compound & symmetry & method & result \\
\hline
trirutile F6FeLiNi & P42nm, #102 & r2SCAN+U & effective density of valence states at 300 K 1.4e+21 per cm³; distance to the next valence band of its spin 0.00 eV; distance to the valence top of the other spin 0.20 eV \\
CuO24P6Sb3 & R3, #146 & r2SCAN & effective density of valence states at 300 K 9.9e+20 per cm³; distance to the next valence band of its spin 0.00 eV; distance to the valence top of the other spin 0.09 eV \\
GaO12Pu3Rb2 & C2/m, #12 & r2SCAN & effective density of valence states at 300 K 7.9e+20 per cm³; distance to the next valence band of its spin 0.00 eV; distance to the valence top of the other spin 0.71 eV \\
GeMoO4 & I41md, #109 & r2SCAN+U & effective density of valence states at 300 K 2.2e+20 per cm³; distance to the next valence band of its spin 0.00 eV; distance to the valence top of the other spin 1.40 eV \\
K2NiS4V & Fddd, #70 & r2SCAN & effective density of valence states at 300 K 2e+20 per cm³; distance to the next valence band of its spin 0.00 eV; distance to the valence top of the other spin 0.32 eV \\
Ba2NiTcO6 & R-3m & r2SCAN+U & effective density of valence states at 300 K 8e+20 per cm³; distance to the next valence band of its spin 0.09 eV; distance to the valence top of the other spin 1.50 eV \\
O6Sc3Ti & P-1, #2 & r2SCAN+U & effective density of valence states at 300 K 3.6e+20 per cm³; distance to the next valence band of its spin 0.22 eV \\
CoMgMn3O8 & C2/m, #12 & r2SCAN+U & effective density of valence states at 300 K 2.3e+19 per cm³; distance to the next valence band of its spin 1.40 eV; distance to the valence top of the other spin 0.55 eV \\
Ag2S4Tl2U & C2/m, #12 & r2SCAN & effective density of valence states at 300 K 1.4e+20 per cm³; distance to the next valence band of its spin 0.25 eV; distance to the valence top of the other spin 0.81 eV \\
IrK2NaO4 & I-4, #82 & r2SCAN & effective density of valence states at 300 K 7.9e+20 per cm³; distance to the next valence band of its spin 0.00 eV; distance to the valence top of the other spin 0.90 eV \\
AgRuBrCl6 & P1 & r2SCAN+rVV10 & effective density of valence states at 300 K 4.8e+20 per cm³; distance to the next valence band of its spin 0.11 eV; distance to the valence top of the other spin 0.14 eV \\
BaK3O9Pu2 & Cm, #8 & r2SCAN & effective density of valence states at 300 K 2.8e+20 per cm³; distance to the next valence band of its spin 0.84 eV; distance to the valence top of the other spin 1.16 eV \\
BaCs2NpSe4 & P2/m, #10 & r2SCAN+rVV10 & effective density of valence states at 300 K 2.3e+19 per cm³; distance to the next valence band of its spin 0.18 eV; distance to the valence top of the other spin 0.34 eV \\
Nd2US5 & Pnma & r2SCAN & effective density of valence states at 300 K 9.6e+19 per cm³; distance to the next valence band of its spin 0.00 eV; distance to the valence top of the other spin 1.09 eV \\
Fe3O13P3Pb & P21/m, #11 & r2SCAN+U & effective density of valence states at 300 K 1.4e+20 per cm³; distance to the next valence band of its spin 0.00 eV; distance to the valence top of the other spin 0.11 eV \\
AmBa2O6Ta & C2/m, #12 & r2SCAN & effective density of valence states at 300 K 2.4e+20 per cm³; distance to the next valence band of its spin 0.13 eV; distance to the valence top of the other spin 2.54 eV \\
PtSc7Cl12 & R-3 & r2SCAN & effective density of valence states at 300 K 3.7e+20 per cm³; distance to the next valence band of its spin 0.25 eV; distance to the valence top of the other spin 0.31 eV \\
YbSnI4 & P2/m & r2SCAN+rVV10 & effective density of valence states at 300 K 5.1e+21 per cm³; distance to the next valence band 0.00 eV \\
Na3LaMn3O3(AsO4)3 & P63/m & r2SCAN+U & effective density of valence states at 300 K 2.2e+20 per cm³; distance to the next valence band of its spin 0.00 eV; distance to the valence top of the other spin 1.43 eV \\
Cl6Cs3V & P21/c, #14 & r2SCAN+U+rVV10 & effective density of valence states at 300 K 1.1e+21 per cm³; distance to the next valence band of its spin 0.00 eV; distance to the valence top of the other spin 0.93 eV \\
CsAgV2Cl8 & P-3 & r2SCAN+U+rVV10 & effective density of valence states at 300 K 8.4e+20 per cm³; distance to the next valence band of its spin 0.00 eV; distance to the valence top of the other spin 0.69 eV \\
Tutton salt (NH4)2Be2NiF8·6H2O & - & r2SCAN+U+rVV10 & effective density of valence states at 300 K 7.9e+20 per cm³; distance to the next valence band of its spin 0.00 eV; distance to the valence top of the other spin 0.37 eV \\
ThPuO4 & R-3m & r2SCAN & effective density of valence states at 300 K 7.3e+20 per cm³; distance to the next valence band of its spin 0.05 eV; distance to the valence top of the other spin 1.23 eV \\
Ca2Cl8MnSr & P2/m, #10 & r2SCAN+U+rVV10 & effective density of valence states at 300 K 4.2e+20 per cm³; distance to the next valence band of its spin 0.03 eV; distance to the valence top of the other spin 0.63 eV \\
Br2I4PuTl2 & C2/m, #12 & r2SCAN+rVV10 & effective density of valence states at 300 K 8.1e+19 per cm³; distance to the next valence band of its spin 0.07 eV; distance to the valence top of the other spin 0.15 eV \\
Cl5Fr2Mn & I4mm, #107 & r2SCAN+U+rVV10 & effective density of valence states at 300 K 3.9e+19 per cm³; distance to the next valence band of its spin 0.50 eV; distance to the valence top of the other spin 0.62 eV \\
HfMoO4 & I41/amd, #141 & r2SCAN+U & effective density of valence states at 300 K 1.4e+20 per cm³; distance to the next valence band of its spin 0.04 eV; distance to the valence top of the other spin 0.42 eV \\
AgCl6Pa & C2/m, #12 & r2SCAN+rVV10 & effective density of valence states at 300 K 1.6e+20 per cm³; distance to the next valence band 0.60 eV \\
tetragonal tungsten bronze CeK2O15Ta5 & - & r2SCAN+U & effective density of valence states at 300 K 9.8e+20 per cm³; distance to the next valence band of its spin 0.00 eV; distance to the valence top of the other spin 1.85 eV \\
Zn3V2Si4O14 & C2/c & r2SCAN+U & effective density of valence states at 300 K 4.7e+20 per cm³; distance to the next valence band of its spin 0.07 eV; distance to the valence top of the other spin 2.21 eV \\
Ni2O4Zn & I41/a, #88 & r2SCAN+U & effective density of valence states at 300 K 6.3e+19 per cm³; distance to the next valence band of its spin 0.00 eV; distance to the valence top of the other spin 1.07 eV \\
C18H18N8NiO2 & P-1 & r2SCAN+rVV10 & effective density of valence states at 300 K 6.1e+20 per cm³; distance to the next valence band of its spin 0.37 eV; distance to the valence top of the other spin 0.38 eV \\